First-principles data

Crystal, Case, Theory, Remark, Breaking Cl-Si bond distance at the TS [Å], Magnitude of the imaginary frequency at the transition state in the rigid-slab approximation [cm⁻¹], net Bader charge on the adsorbate in the activated complex [e], ZPE correction to the forward barrier [eV]
Cl loss from cyclic CH(SiCl2)CHCHCHCH* to cyclic CH(SiCl)CHCHCHCH* and adsorbed Cl on Si-terminated Mo5Si3(110), -, rev-vdW-DF2, "the barrier may be too low, as DFT didn't follow the whole path", 2.60, 32, -1.63, -0.02
reaction SiH2Cl2* → SiH2Cl* + Cl* on Si-terminated PtSi(011) (axes b < a < c) precovered with 5.1 F per nm², cell cross-section 1.58 nm^2, rev-vdW-DF2, -, 2.69, 126, -0.03, -0.01